{"compound": "ScInO3(10-10) surface", "space_group": "P6_3/mmc, no. 194", "system": "film thickness 6.0 Å", "method": "LDA", "remark": "doubtful: it includes the strain energy of another functional's geometry", "surface energy γ [J/m^2]": 1.26}
{"compound": "zinc sulphide (ZnS)", "system": "film with its surfaces parallel to the (10-10) planes, thickness t ≈ 10 Å", "method": "PBE", "electron affinity χ [eV]": 3.76}
{"compound": "TiTlCsF6", "space_group": "P3m1, no. 156", "method": "WC", "remark": "doubtful: it includes the strain energy of another functional's geometry", "mixing energy relative to Tl2TiF6 and Cs2TiF6 in the P-3m1 structure [meV per atom]": 3.323}
{"compound": "Al2In2Se3S3", "space_group": "C2, no. 5", "method": "PET-MAD-S 1.6 (machine-learned potential)", "formation energy [eV atom⁻¹]": -0.86}